Computed values

beta-Ga2O3 [C2/m], interstitial N, neutral, 1 unpaired electron, 1e20 defects/cm³, averaged over directions by r2SCAN + T-matrix and Boltzmann transport (remark: this method missed its lab check; leaves out scattering by the defect's spin or reorientation) => lattice thermal conductivity at 300 K (free paths limited by boundaries to 20 nm) 5.54 W/(m K), lattice thermal conductivity at 300 K (free paths limited by boundaries to 100 nm) 8.90 W/(m K), lattice thermal conductivity at 300 K (free paths limited by boundaries to 1000 nm) 13.6 W/(m K)
4H-silicon carbide [P63mc], La_C, 4H, La on the C(h) site, relaxed off-center, q = +2, 1 unpaired electron, 1×10²⁰ cm⁻³, no free-carrier scattering by HSE06 (partly with r2SCAN force constants) + T-matrix and Boltzmann transport (remark: the same calculation in r2SCAN missed its lab check on dopants that give free carriers; the defect's scattering is probably a little low; leaves out scattering by the defect's spin or reorientation; from a small supercell, whose images affect the defect strongly) => lattice thermal conductivity at 300 K (perpendicular to c) 122 W/(m K), lattice thermal conductivity at 300 K (along c) 110 W/(m K)
monoclinic hafnia, F_i, q = -1, defect density 1×10²⁰ cm⁻³, without phonon-carrier scattering, orientational average by PBEsol (partly with r2SCAN force constants) + T-matrix and Boltzmann transport (remark: the same calculation in r2SCAN missed its lab check on dopants that give free carriers; the defect's scattering is probably a little low; the host's anharmonic force constants fit less well than usual) => lattice thermal conductivity at 300 K (with only the defect's force-constant change, as if it had no mass) 10.9 W/(m K)
wurtzite AlN [P63mc], Co on Al's site, charge +2, no free-carrier scattering, 1e20 defects/cm³ by r2SCAN + T-matrix and Boltzmann transport (remark: this method missed its lab check on dopants that give free carriers; the defect's scattering is probably a little low) => lattice thermal conductivity at 300 K (perpendicular to c) 183 W/(m K), lattice thermal conductivity at 300 K (along c) 171 W/(m K)
bixbyite indium(III) oxide, Si_O, q = +4, Si displaced from the lattice site on relaxation, similar to a vacancy–interstitial complex, without phonon–carrier scattering by PBEsol (partly with r2SCAN force constants) + T-matrix and Boltzmann transport (remark: the same calculation in r2SCAN missed its lab check on dopants that give free carriers; the defect's scattering is probably a little low) => lattice thermal conductivity at 300 K (1e17 defects/cm³) 12.8 W/(m K), lattice thermal conductivity at 300 K (1e18 defects/cm³) 12.4 W/(m K), lattice thermal conductivity at 300 K (1e19 defects/cm³) 10.4 W/(m K), lattice thermal conductivity at 300 K (1e20 defects/cm³) 5.92 W/(m K)
indium phosphide (InP), Cr_In, neutral defect with 3 unpaired electrons by PBEsol (partly with r2SCAN force constants) + T-matrix and Boltzmann transport (remark: the same calculation in r2SCAN missed its lab check; leaves out scattering by the defect's spin or reorientation; rough, as it's largely extrapolated to long waves; rough, as its electronic state depends on the k-points; sensitive to a small gap between the defect's levels) => lattice thermal conductivity at 300 K (1e21 defects/cm³) 3.01 W/(m K)
rutile germania, H_i, q = +1, defect density 1×10²⁰ cm⁻³, without phonon-carrier scattering, orientational average by HSE06 (partly with r2SCAN force constants) + T-matrix and Boltzmann transport (remark: the same calculation in r2SCAN missed its lab check on dopants that give free carriers; the defect's scattering is probably a little low) => lattice thermal conductivity at 300 K (free paths limited by boundaries to 20 nm) 14.3 W/(m K), lattice thermal conductivity at 300 K (free paths limited by boundaries to 100 nm) 25.5 W/(m K), lattice thermal conductivity at 300 K (free paths limited by boundaries to 1000 nm) 39.0 W/(m K)
indium gallium zinc oxide (ZnInGaO4) [R3m], Ta_Ga, ordered model, q = +2, n_def = 1×10²⁰ cm⁻³, without phonon-carrier scattering by PBEsol (partly with r2SCAN force constants) + T-matrix and Boltzmann transport (remark: the same calculation in r2SCAN missed its lab check on dopants that give free carriers; the defect's scattering is probably a little low; the real, disordered material conducts heat much less well) => lattice thermal conductivity at 300 K (along c) 14.5 W/(m K)
indium arsenide (InAs), Pb_In, [defect] = 1×10²⁰ cm⁻³, q = +1, ignoring scattering from mobile carriers by r2SCAN + T-matrix and Boltzmann transport (remark: this method missed its lab check on dopants that give free carriers; the defect's scattering is probably a little low; the host's gap nearly or wholly closes in this functional) => lattice thermal conductivity at 300 K (free paths limited by boundaries to 20 nm) 2.91 W/(m K), lattice thermal conductivity at 300 K (free paths limited by boundaries to 100 nm) 5.96 W/(m K), lattice thermal conductivity at 300 K (free paths limited by boundaries to 1000 nm) 11.3 W/(m K)
aluminum arsenide (AlAs), Ta_Al, [defect] = 1×10²⁰ cm⁻³, q = +2, ignoring scattering from mobile carriers by HSE06 (partly with r2SCAN force constants) + T-matrix and Boltzmann transport (remark: the same calculation in r2SCAN missed its lab check on dopants that give free carriers; from a small supercell, whose images affect the defect strongly) => lattice thermal conductivity at 300 K (with only the defect's mass change) 32.8 W/(m K)
zinc-blende GaSb [F-43m], Fe on Ga's site, charge -1, 4 unpaired electrons, no free-carrier scattering, 1e20 defects/cm³ by r2SCAN + T-matrix and Boltzmann transport (remark: this method missed its lab check on dopants that give free carriers; leaves out scattering by the defect's spin or reorientation) => lattice thermal conductivity at 300 K (with only the defect's mass change) 35.8 W/(m K)
zinc selenide (ZnSe), F_Se, off-centre F configuration with q = +1, phonon–electron scattering omitted by r2SCAN + T-matrix and Boltzmann transport (remark: this method missed its lab check on dopants that give free carriers; the defect's scattering is probably a little low; rough, as a distortion around the defect is nearly unstable) => lattice thermal conductivity at 300 K (1e17 defects/cm³) 18.1 W/(m K), lattice thermal conductivity at 300 K (1e18 defects/cm³) 17.8 W/(m K), lattice thermal conductivity at 300 K (1e19 defects/cm³) 15.3 W/(m K), lattice thermal conductivity at 300 K (1e20 defects/cm³) 8.68 W/(m K), lattice thermal conductivity at 300 K (1e21 defects/cm³) 3.34 W/(m K)
aluminum antimonide (AlSb), W_Al, net charge: +1, unpaired electrons: 2, free-carrier scattering omitted by r2SCAN + T-matrix and Boltzmann transport (remark: this method missed its lab check on dopants that give free carriers; the defect's scattering is probably a little low; leaves out scattering by the defect's spin or reorientation) => lattice thermal conductivity at 300 K (1e17 defects/cm³) 62.6 W/(m K), lattice thermal conductivity at 300 K (1e18 defects/cm³) 60.7 W/(m K), lattice thermal conductivity at 300 K (1e19 defects/cm³) 48.5 W/(m K), lattice thermal conductivity at 300 K (1e20 defects/cm³) 22.5 W/(m K), lattice thermal conductivity at 300 K (1e21 defects/cm³) 7.24 W/(m K)
zinc oxide (ZnO), Sb_Zn, defect charge +2, spin moment 1 μB, 1×10²⁰ defects per cm³, phonon-electron scattering not included by PBEsol (partly with r2SCAN force constants) + T-matrix and Boltzmann transport (remark: the same calculation in r2SCAN missed its lab check on dopants that give free carriers; the defect's scattering is probably a little low; leaves out scattering by the defect's spin or reorientation) => lattice thermal conductivity at 300 K (perpendicular to c) 21.5 W/(m K), lattice thermal conductivity at 300 K (along c) 21.8 W/(m K)
zinc telluride (ZnTe), Sn_Te, [defect] = 1×10²⁰ cm⁻³, q = -2, ignoring scattering from mobile carriers by PBEsol (partly with r2SCAN force constants) + T-matrix and Boltzmann transport (remark: the same calculation in r2SCAN missed its lab check on dopants that give free carriers; the defect's scattering is probably a little low; the change in the bonds probably reaches beyond the atoms calculated) => lattice thermal conductivity at 300 K (free paths limited by boundaries to 20 nm) 2.30 W/(m K), lattice thermal conductivity at 300 K (free paths limited by boundaries to 100 nm) 4.64 W/(m K), lattice thermal conductivity at 300 K (free paths limited by boundaries to 1000 nm) 9.56 W/(m K)
rutile tin dioxide [P42/mnm], Cu_i, 1×10²⁰ defects per cm³ in the +2 charge state, 1 unpaired spin each, without phonon-carrier scattering, isotropic average by HSE06 (partly with r2SCAN force constants) + T-matrix and Boltzmann transport (remark: the same calculation in r2SCAN missed its lab check on dopants that give free carriers; the defect's scattering is probably a little low; leaves out scattering by the defect's spin or reorientation) => lattice thermal conductivity at 300 K (with only the defect's force-constant change, as if it had no mass) 30.7 W/(m K)